Simulation summary

Hg2SeS in P3m1, (11-20) surface, ending in Hg2SeS over Hg2SeS | r2SCAN+rVV10 | mean of the two principal surface stresses (tension positive) 0.4 N/m
Ca3TeO6 in #14, Ca self-interstitial | r2SCAN with HSE06 band edges (remark: further charges may be stable) | (+2/0) defect level above the top of the valence band 3.73 eV | (+2/0) defect level below the bottom of the conduction band 1.72 eV
Ba2Nb5O9 in #123, (100)-oriented surface, top layer Ba2NbO4, then Nb4O5 | r2SCAN | work function Φ 1.21 eV
La2ZnTiO6 in P21/c, O vacancy, site 4e at 0.34 0.22 0.04 | HSE06 | (+2/+1) defect level above the top of the valence band 3.16 eV | (+2/+1) defect level below the bottom of the conduction band 1.52 eV | (+1/0) defect level above the top of the valence band 3.24 eV | donor ionization energy (+1/0) 1.44 eV | acceptor ionization energy (0/-1) 3.83 eV | (0/-1) defect level below the bottom of the conduction band 0.85 eV